Calculated properties

[r2SCAN with hybrid band edges] amorphous Zn0.6Zr0.4O0.85N0.37 on InGaAs2 (remark: a learned potential made the glass; this method failed its lab check): band offset CBM(Zn0.6Zr0.4O0.85N0.37) − CBM(InGaAs2) = 1.586 eV, band offset VBM(InGaAs2) − VBM(Zn0.6Zr0.4O0.85N0.37) = 1.257 eV
[r2SCAN with HSE06 band edges] NiGe on GaP(110) (remark: this method failed a lab check: a barrier's change between two contacts on one III–V crystal; this method failed a lab check: a barrier's change between two nitrides or other such compounds on Si or Ge): Schottky barrier Φn = 1.31 eV, Schottky barrier Φp = 0.92 eV
[r2SCAN with HSE06 band edges] film of ZrPt3 on 6H-SiC(0001) (remark: this method failed its lab check): Schottky barrier Φn = 1.73 eV, Schottky barrier Φp = 1.18 eV
[r2SCAN with HSE06 band edges] film of α-FeSi2 on H-terminated diamond(110) (remark: this method failed its lab check): Schottky barrier Φn = 4.81 eV, Schottky barrier Φp = 0.49 eV
[r2SCAN with HSE06 band edges] film of strontium monosilicide on silicon(001) (remark: this method failed its lab check): Schottky barrier Φn = 0.39 eV, Schottky barrier Φp = 0.73 eV
[r2SCAN with hybrid band edges] ML tungsten diselenide/Nb0.9Sm0.1O1.75N0.44 interface (remark: a learned potential made the glass; this method failed its lab check; 4f levels left out): band offset CBM(Nb0.9Sm0.1O1.75N0.44) − CBM(WSe2) = -0.535 eV, band offset VBM(WSe2) − VBM(Nb0.9Sm0.1O1.75N0.44) = 2.703 eV
[hybrid DFT (HSE06)] F in an interstitial site at the interface between NiGe(010) and the Ge(001) substrate, 1.55×10¹⁴ cm⁻² (remark: another sort of site lies lower; a lone dopant may differ; an idealized interface; the same calculation in r2SCAN failed its lab check): n-type Schottky barrier ΦBn = 0.48 eV, p-type Schottky barrier height = 0.27 eV
[r2SCAN+rVV10 with HSE06 band edges] monolayer ZrSe2 on NbS2 (remark: this method failed a lab check: a barrier's change between two contacts, against spectra): Schottky barrier Φn = 1.028 eV, Schottky barrier Φp = 0.014 eV
[r2SCAN+rVV10 with HSE06 band edges] tetragonal tungsten disilicide (001) on a tetragonal InGaAs2(100) [zincblende (110)] substrate (remark: this method failed a lab check: a barrier's change between two metals on one substrate): Schottky barrier Φn = -0.01 eV, Schottky barrier Φp = 0.57 eV
[r2SCAN with hybrid band edges] indium phosphide/Sm0.6Ta0.4O1.9 interface (remark: a learned potential made the glass; this method failed its lab check; 4f levels left out): band offset CBM(Sm0.6Ta0.4O1.9) − CBM(InP) = 2.298 eV, band offset VBM(InP) − VBM(Sm0.6Ta0.4O1.9) = 2.203 eV
[r2SCAN+rVV10 with HSE06 band edges] orthorhombic CaAg(001) on a cubic potassium zinc fluoride (110) substrate (remark: this method failed a lab check: a barrier's change between two metals on one substrate): Schottky barrier Φn = 1.40 eV, Schottky barrier Φp = 4.98 eV
[r2SCAN with HSE06 band edges] MgB2 on H-terminated diamond(001) (remark: this method failed its lab check): Schottky barrier Φn = 4.90 eV, Schottky barrier Φp = 0.40 eV